Computed values

Ag₅Sr (space group P6/mmm); r²SCAN; rms atomic displacement of strontium per Cartesian direction at 0 K 0.051 Å; rms atomic displacement of silver per Cartesian direction at 0 K 0.044 Å
sodium metaborate (space group R-3c); r²SCAN; rms atomic displacement of sodium per Cartesian direction at 0 K 0.068 Å; rms atomic displacement of boron per Cartesian direction at 0 K 0.057 Å; rms atomic displacement of oxygen per Cartesian direction at 0 K 0.064 Å
Zn₂SrBaO₂Se₂ (space group P3m1); r²SCAN; rms atomic displacement of barium per Cartesian direction at 0 K 0.039 Å; rms atomic displacement of strontium per Cartesian direction at 0 K 0.043 Å; rms atomic displacement of zinc per Cartesian direction at 0 K 0.048 Å; rms atomic displacement of oxygen per Cartesian direction at 0 K 0.060 Å; rms atomic displacement of selenium per Cartesian direction at 0 K 0.043 Å
VO(SeO₃)·H₂O (space group P-1); r2SCAN+U+rVV10; rms atomic displacement of vanadium per Cartesian direction at 0 K 0.041 Å; rms atomic displacement of hydrogen per Cartesian direction at 0 K 0.160 Å; rms atomic displacement of selenium per Cartesian direction at 0 K 0.038 Å; rms atomic displacement of oxygen per Cartesian direction at 0 K 0.064 Å